According to r2SCAN meta-GGA, LaMgAuSi₂ [I-4m2, no. 119] has a n(La 5d) per atom summed over filled states of 2.4, a band center ε_5d − E_F of occupied La states of -3.04 eV, a n(La 4f) per atom summed over filled states of 0.2, a band center ε_4f − E_F of occupied La states of -1.90 eV, a n(Au 5d) per atom summed over filled states of 9.6 and a band center ε_5d − E_F of occupied Au states of -5.81 eV.

At the HSE06 hybrid DFT level, NaLiUF₆ [P4₂nm, no. 102] shows a computed band-gap energy of 3.66 eV.

At the r2SCAN meta-GGA level, TaPd₆Te [P4/mmm, no. 123] (remark: metallic, and in good metals electrons carry most of the heat) shows a Pugh's ratio B/G of 3.80, a compressional wave velocity of 4.18 km s⁻¹, a transverse speed of sound of 1.84 km s⁻¹, a Debye sound velocity v_D of 2.08 km s⁻¹, a Debye temperature of 245 K and a minimum lattice thermal conductivity κ_min of 0.68 W m-1 K-1.

According to r2SCAN meta-GGA, Sc₂Au₄Zn₅ [Fmmm, no. 69] has a plasma frequency ω_p of 2.64 eV, an rms Fermi velocity ⟨v_F²⟩^(1/2) of 4.01 ×10⁵ m/s, a ρλ of 30.5 ×10⁻¹⁶ Ω m², an ω_p,min of 2.57 eV, a Drude plasma energy (maximum over directions) of 2.68 eV and a ρλ along the most favorable axis of 28.3 ×10⁻¹⁶ Ω m².